crystal	symmetry	theory	net magnetic moment μ [μB/atom]
FeCoB2	Pmn2_1	AM05	0.28